intermetallic MgV4Co5 (P4/mmm, tetragonal) / WC / density of states N(E) averaged over approximately EF ± 0.2 eV: 0.934 states/eV per atom / electron spin polarization in an energy window around EF: 57.84 % / maximum spin magnetic moment on a single atom: 1.350 μB
rock-salt HgS (Fm-3m, cubic) / r2SCAN / density of states N(E) averaged over approximately EF ± 0.2 eV: 0.431 states/eV per atom / average vF: 5.233 10⁵ m/s / c11: 89.47 GPa / c12: 71.42 GPa / c44: 25.81 GPa
Hf2FeN (R3m) / TM / density of states N(E) averaged over approximately EF ± 0.2 eV: 0.533 states/eV per atom / average vF: 2.520 10⁵ m/s / electron spin polarization in an energy window around EF: 1.61 % / maximum spin magnetic moment on a single atom: 1.773 μB
ZrCo3Ge2Si2 (Pm, monoclinic) / mBEEF / density of states N(E) averaged over approximately EF ± 0.2 eV: 0.595 states/eV per atom
AgZrNO (P4/mmm), at 5 GPa / HSE06 / density of states N(E) averaged over approximately EF ± 0.2 eV: 0.174 states/eV per atom / average vF: 7.799 10⁵ m/s
intermetallic Ru2NiAl (P4/mmm, tetragonal) / HSE06 / density of states N(E) averaged over approximately EF ± 0.2 eV: 0.459 states/eV per atom / average vF: 6.361 10⁵ m/s
Zr3CrAl3Si2 (P-62m) / LDA (VWN) / density of states N(E) averaged over approximately EF ± 0.2 eV: 0.715 states/eV per atom / electron spin polarization in an energy window around EF: -11.78 % / maximum spin magnetic moment on a single atom: 1.101 μB
intermetallic Hf2Co2Cu (P4/mbm, tetragonal), fixed Hf2Co2Au cell / PBEsol+SOC / density of states N(E) averaged over approximately EF ± 0.2 eV: 0.925 states/eV per atom
CdGa7 (Fm-3m) / r2SCAN / density of states N(E) averaged over approximately EF ± 0.2 eV: 0.271 states/eV per atom
intermetallic Sr4Mg5La (P4/mmm, tetragonal) / optB88-vdW / density of states N(E) averaged over approximately EF ± 0.2 eV: 0.936 states/eV per atom
zirconium cobalt phosphide ZrCo2P2 (P-3m1, trigonal) / revTPSS / density of states N(E) averaged over approximately EF ± 0.2 eV: 0.820 states/eV per atom
NaCl-type InAs, external pressure of 3 GPa / LDA / density of states N(E) averaged over approximately EF ± 0.2 eV: 0.515 states/eV per atom / average vF: 9.106 10⁵ m/s